Computed values

formula  case  method  remark  result
free sheet of graphene  one impact of a neutral 25 eV H atom, incident along the normal, on a line that passes 1.10 Å from C at the top and 1.11 Å from C at the top, slab at 0 K, at the moment of the greatest force on the projectile  r2SCAN molecular dynamics  one trajectory, not a mean  force felt by the impacting particle 4.0 eV/Å; projectile–C nearest-neighbor distance 1.12 Å; signed depth of the projectile from the uppermost host atom (positive downward) -0.27 Å; E_kin of the projectile 21.99 eV
F/Si(100)-(2×1) (two F per dimer, one on each atom)  one impact of a neutral 50 eV Ar atom, incident at 75° from the normal, on a line that passes 0.63 Å from F 1.5 Å above the top and 1.83 Å from F 1.5 Å above the top, slab at 0 K, at the moment of the greatest force on the projectile  r2SCAN molecular dynamics  one trajectory, not a mean  force felt by the impacting particle 37.3 eV/Å; projectile–F nearest-neighbor distance 1.41 Å; signed depth of the projectile from the uppermost host atom (positive downward) -2.50 Å; E_kin of the projectile 30.44 eV
single-layer WS₂ nanosheet  one impact of a neutral 5 eV H atom, normal incidence, impact line 0.49 Å from a top S atom and 1.42 Å from a W atom 1.6 Å below the top, slab at 0 K, at peak force on the projectile  r2SCAN molecular dynamics  one trajectory, not a mean  force felt by the impacting particle 25.2 eV/Å; projectile–S nearest-neighbor distance 0.99 Å; signed depth of the projectile from the uppermost host atom (positive downward) -0.78 Å; E_kin of the projectile 1.43 eV
bare amorphous InGaZnO4  one impact of a neutral 25 eV H atom, incident along the normal, aimed at a point 0.1 Å from the highest In atom, on a line that passes 1.69 Å from O at the top and 0.10 Å from In 1.2 Å below the top, slab at 0 K, at the moment of the greatest force on the projectile  r2SCAN molecular dynamics  the pseudopotentials make the closest collision's repulsion too high; one trajectory, not a mean; a learned potential made the glass  force felt by the impacting particle 114.9 eV/Å; projectile–In nearest-neighbor distance 0.82 Å; signed depth of the projectile from the uppermost host atom (positive downward) 0.37 Å; E_kin of the projectile 0.38 eV